Calculated properties

- ZnCaSrP2 in Cmc21, #36: MACE-MPA-0+D3(BJ) (machine-learned potential) VRH shear modulus G 36.45 GPa, Hill Young's modulus EH 91.19 GPa, Poisson's ratio (Voigt–Reuss–Hill average) 0.251, longitudinal acoustic velocity (polycrystalline average) 5.372 km/s, S-wave velocity of the polycrystalline material 3.099 km/s, θD^el 363.9 K
- InNi2Np2 in P4/mbm, #127, Sn substitutional on In, 1-in-6 replacement: GAM (remark: not the ground state) density of states within about 0.4 eV of the Fermi energy 2.529 states/eV per atom, degree of spin polarisation around EF 76.12 %, total magnetic moment per cell 49.86 Bohr magnetons, largest single-site spin moment (m_max) 3.976 Bohr magnetons
- TaRh2 in Pnma, (001) surface, 16.5 Å film: HSE06 hybrid DFT electron work function 4.28 eV
- AlMoCN in P3m1, neutral Mo-on-Al antisite, 36-atom cell: v2-sregTM density of states within about 0.4 eV of the Fermi energy 0.426 states/eV per atom